Simulation summary

Task: estimate the r2SCAN+rVV10 result for Ti5Se4 (titanium selenide) in #87.
Answer: DOS within ~0.4 eV of EF 0.727 states/eV per atom

Q: What does r²SCAN give for the (010) surface plane of Cr-Fe compound Cr5Fe3 in #65 (3.9 Å thick film)?
A: The mean nearest-neighbour distance is 2.310 Å, the film thickness measured between the outermost atomic centers is 2.012 Å and the minimum atomic pair distance r_min is 2.155 Å.

Q: What does GGA-PBEsol give for Co substituting for Li in CsLiHgSe2 in I-4m2 (1 in 5) (remark: doubtful)?
A: The substitution energy is 3.58 eV.

Q: What does HSE give for the point defect Al_Ni in ZrNiSi (zirconium nickel silicide) in #129 (1 of 8 replaced)?
A: The substitution energy is 0.30 eV.

Q: What does LDA give for PtPdSe4 (platinum palladium selenide) in #12 (remark: doubtful: it includes the strain energy of another functional's geometry)?
A: The formation energy per atom is -0.31 eV atom⁻¹.

Q: What does r2SCAN+D3(BJ)+SOC give for the (110) surface plane of V5Sb4 (vanadium antimonide) in #87 (20.7 Å thick film) (remark: doubtful: it includes the strain energy of another functional's geometry)?
A: The specific surface energy is 0.90 J m⁻².

Q: What does HSE give for a neutral I-on-Pb antisite (8-fold site) in Pb4F7I in Cmcm (24-atom cell) (remark: doubtful: the cell's symmetry or starting geometry may have kept it from a lower structure)?
A: The calculated widest DOS gap near the Fermi level EF is 2.070 eV, the calculated occupied-unoccupied gap is 1.290 eV, the total magnetic moment per cell is 3 μ_B and the max. atomic spin moment ms is 1.613 μ_B.

Task: estimate the r2SCAN+D3(BJ) result for a sheet of W2ReS4Se2 in Cm (1 layer).
Answer: DOS within ~0.2 eV of EF 0.510 states/eV per atom

Q: What does HSEsol give for Pb3Sn2SSe4(100) in #139 (8.5 Å thick film)?
A: The conduction band minimum below the vacuum level is 3.48 eV.

Q: What does DD-RSH-CAM give for Mg2BeCd3Te6 (magnesium beryllium cadmium telluride) in #156?
A: The calculated widest DOS gap near the Fermi level EF is 2.310 eV and the calculated occupied-unoccupied gap is 2.310 eV.

Task: estimate the GGA-PBEsol result for the (100) surface plane of Hf-Al compound Hf3Al2 in #136 (15.0 Å thick film).
Answer: specific surface energy 2.15 J m⁻²

Q: What does SevenNet-0 (machine-learned potential) give for MoCrC2 (molybdenum chromium carbide) in #194?
A: The Hill shear modulus is 90.95 GPa, the Hill-averaged Young's modulus is 244.8 GPa, the elastic modulus C11 is 317.1 GPa, the elastic modulus C12 is 200.6 GPa, the elastic modulus C13 is 208.5 GPa and the elastic modulus C33 is 609.1 GPa.

Task: estimate the r²SCAN result for a neutral Cu interstitial in In5GaP2Sb4 in Cm (24-atom cell, from the pure elements).
Answer: E_f 1.50 eV

Q: What does HSE06@PBE give for a 2D slab of Pb4S2TeSe (remark: doubtful)?
A: The ionisation energy is 4.58 eV.

Task: estimate the SOGGA result for the (10-10) surface plane of Pd2NiTe6 (palladium nickel telluride) in #162 (11.9 Å thick film) (remark: doubtful).
Answer: DOS within ~0.2 eV of EF 0.510 states/eV per atom

Q: What does LDA give for a sheet of InGa3Se4 (remark: doubtful)?
A: The conduction band minimum below the vacuum level is 4.30 eV.

Q: What does r2SCAN+rVV10 give for the (001) surface plane of Y-Co-Sn compound YCo4Sn6 in #121 (13.9 Å thick film)?
A: The DOS within ~0.2 eV of EF is 0.600 states/eV per atom.

Task: estimate the r²SCAN result for Rb3As2 (rubidium arsenide) in #15.
Answer: lattice constant a 9.076 Å, unit cell dimension b 9.284 Å, unit-cell parameter c 9.118 Å, theoretical density 3.644 g/cm^3, mean nearest-neighbour distance 3.085 Å and β angle of the conventional unit cell 105.5 deg

Q: What does r²SCAN give for a neutral La vacancy (14-fold site) in La3Cu4P4 in Immm (33-atom cell)?
A: The mean outward relaxation of the nearest neighbours around the defect is -0.077 Å and the max. displacement of host atoms is 0.625 Å.

Q: What does SOGGA give for a 2D slab of AuF2 (gold fluoride) in #64 (layer count 4)?
A: The work function is 6.17 eV.

Q: What does WC give for the (100) surface plane of AuSnSb2 (gold tin antimonide) in #65 (8.8 Å thick film) (remark: doubtful: it includes the strain energy of another functional's geometry)?
A: The specific surface energy is 0.52 J m⁻².

Q: What does MACE-MPA-0+D3(BJ) (machine-learned potential) give for La6BiSbO6 in #8?
A: The transverse wave speed cT in a polycrystalline solid is 2.147 km/s and the Debye temperature ΘD from the average sound velocity is 256.7 K.

Q: What does GGA-PBEsol give for KBiSSe(11-20) in #160 (10.4 Å thick film)?
A: The specific surface energy is 0.47 J m⁻².

Q: What does GGA-PBEsol give for Zr6PtPd in I4/mmm (remark: without LO-TO splitting)?
A: The highest-frequency Γ mode without LO–TO splitting is 218 cm⁻¹.